{"formula": "YRuSi", "sg": "P4/nmm", "case": "Pd substituting for Ru, 1 in 8", "xc": "optB86b-vdW", "average DOS within approximately ±0.4 eV of the Fermi level [states/eV per atom]": 0.620}
{"formula": "CoNiAs", "sg": "F-43m", "case": "Co-site Mn (Mn_Co), site fraction 1/8", "xc": "HSE12", "average DOS within approximately ±0.4 eV of the Fermi level [states/eV per atom]": 0.169}
{"formula": "PtNiAl3", "sg": "P3m1", "case": "Pt-site Pb (Pb_Pt) (site 2 of 3), site fraction 1/12", "xc": "HISS", "average DOS within approximately ±0.4 eV of the Fermi level [states/eV per atom]": 0.165}
{"formula": "Ta6GeSe11", "sg": "P3", "case": "far configuration", "xc": "SG4", "average DOS within approximately ±0.4 eV of the Fermi level [states/eV per atom]": 0.646}
{"formula": "La8RuIrPt2", "sg": "P2/m", "case": "neutral Pt vacancy, 24-atom cell", "xc": "SOGGA", "average DOS within approximately ±0.4 eV of the Fermi level [states/eV per atom]": 1.149}
{"formula": "B2 iron monosilicide", "case": "Fe-site Ta (Ta_Fe), site fraction 1/16", "xc": "HSE06 hybrid DFT", "average DOS within approximately ±0.4 eV of the Fermi level [states/eV per atom]": 0.174}
{"formula": "SrCaZn2Si2", "sg": "P-3m1", "case": "neutral Si self-interstitial (Si_i), supercell of 24 atoms", "xc": "DFT (PBEsol)", "average DOS within approximately ±0.4 eV of the Fermi level [states/eV per atom]": 0.361}
{"formula": "Pd2Sn4Sb", "sg": "R-3m", "case": "Pd-site Co (Co_Pd), site fraction 1/8", "xc": "r2SCAN meta-GGA", "average DOS within approximately ±0.4 eV of the Fermi level [states/eV per atom]": 0.484}
{"formula": "TiWRu3Co3", "sg": "P-4m2", "xc": "HISS", "average DOS within approximately ±0.4 eV of the Fermi level [states/eV per atom]": 0.570}
{"formula": "BaCa4Zn", "sg": "P4/mmm", "case": "neutral H in an interstitial position (H_i), supercell of 24 atoms", "xc": "DFT (PBEsol)", "average DOS within approximately ±0.4 eV of the Fermi level [states/eV per atom]": 1.128}
{"formula": "V4In2CN", "sg": "P-3m1", "case": "N-site O (O_N), site fraction 1/4", "xc": "r2SCAN meta-GGA", "average DOS within approximately ±0.4 eV of the Fermi level [states/eV per atom]": 0.776}
{"formula": "Pd5In2Ge", "sg": "Pbam", "case": "In-site Si (Si_In), site fraction 1/8", "xc": "r2SCAN meta-GGA", "average DOS within approximately ±0.4 eV of the Fermi level [states/eV per atom]": 0.347}
{"formula": "CaMoO3", "sg": "Pnma", "case": "Ca-site Sb (Sb_Ca), 25% Sb doping", "xc": "rev-vdW-DF2+U", "average DOS within approximately ±0.4 eV of the Fermi level [states/eV per atom]": 0.191}
{"formula": "Sc2HfIr9", "sg": "P4/mmm", "case": "neutral antisite Hf on the Ir sublattice (Hf_Ir) (site 2 of 4), supercell of 24 atoms", "xc": "GAM", "average DOS within approximately ±0.4 eV of the Fermi level [states/eV per atom]": 0.820}
{"formula": "Ag7Al", "sg": "Fm-3m", "case": "neutral Al interstitial, 32-atom cell", "xc": "HISS", "average DOS within approximately ±0.4 eV of the Fermi level [states/eV per atom]": 0.233}
{"formula": "ScAgCuIn", "sg": "F-43m", "case": "Cu-site Pt (Pt_Cu), site fraction 1/8", "xc": "BEEF-vdW", "average DOS within approximately ±0.4 eV of the Fermi level [states/eV per atom]": 0.413}